HSE06 predicts that 4H-Cu has a density of states within about 0.2 eV of the Fermi level of 0.233 states/eV per atom. HSE06 gives Ru1 Ti3 in No. 71 a density of states within about 0.2 eV of the Fermi level of 0.742 states/eV per atom and a mean Fermi velocity of 3.169 10⁵ m/s. PBEsol predicts that BaMn2Sn2 in I4/mmm (+0.75% shear strain between [100] and [001]) has a density of states within about 0.2 eV of the Fermi level of 0.393 states/eV per atom and a largest spin moment on one atom of 3.598 μB. r2SCAN predicts that Ag3 Ga2 Sr1 in No. 191 (fixed SrPt₃Ga₂ cell) has a density of states within about 0.2 eV of the Fermi level of 0.500 states/eV per atom, a Drude plasma energy (mean over directions) of 5.859 eV, a Drude plasma energy (along c) of 7.456 eV, a resistivity times mean free path, ρλ (mean over directions) of 12.25 10⁻¹⁶ Ω m², a resistivity times mean free path, ρλ (in the basal plane) of 14.07 10⁻¹⁶ Ω m² and a resistivity times mean free path, ρλ (along c) of 9.733 10⁻¹⁶ Ω m². LDA predicts that Pt3 S1 Se2 Te3 in No. 156 has a density of states within about 0.2 eV of the Fermi level of 0.342 states/eV per atom. HSE06 gives Al1 Ga2 Pd4 Sc1 in No. 123 a density of states within about 0.2 eV of the Fermi level of 0.328 states/eV per atom. mBEEF predicts that face-centered cubic Pd ((110) plane strained biaxially by -1.6%) has a density of states within about 0.2 eV of the Fermi level of 1.942 states/eV per atom, a mean Fermi velocity of 3.179 10⁵ m/s, a Drude plasma energy (mean over directions) of 7.657 eV, a resistivity times mean free path, ρλ (mean over directions) of 4.284 10⁻¹⁶ Ω m², an energy relative to the unstrained cell of 3.759 meV/atom and a mean in-plane stress, positive in tension of -2.918 GPa. Measurements on unstrained Pd (Fm-3m) find a plasma energy of 5.5 eV. LDA gives Co1 Fe1 Ga1 Ti1 in No. 216 a density of states within about 0.2 eV of the Fermi level of 0.177 states/eV per atom and a mean Fermi velocity of 2.436 10⁵ m/s. r²SCAN+SOC predicts that C1 Si1 Sn1 Ti1 in No. 160 has a density of states within about 0.2 eV of the Fermi level of 0.673 states/eV per atom, a largest spin moment on one atom of 1.181 μB and a largest orbital moment on one atom, in size of 0.021 μB. LDA gives C1 N1 Ta2 in No. 156 ((0001) plane strained biaxially by -2%) a density of states within about 0.2 eV of the Fermi level of 0.576 states/eV per atom and a mean Fermi velocity of 3.676 10⁵ m/s. WC predicts that ordered MoGe₀.₅Si₁.₅ in No. 38 has a density of states within about 0.2 eV of the Fermi level of 0.100 states/eV per atom. rVV10 gives AlSc2Hf in P4/mmm a density of states within about 0.2 eV of the Fermi level of 0.915 states/eV per atom and a mean Fermi velocity of 2.909 10⁵ m/s.